With r2SCAN meta-GGA, we obtain for Sr2Cu5Zn5 (space group Pmmm) an E_f of -0.2 eV atom⁻¹.

Calculations on C2 Nb3 Sn1 (space group P63/mmc) with r2SCAN meta-GGA yield an E_f of -0.5 eV atom⁻¹.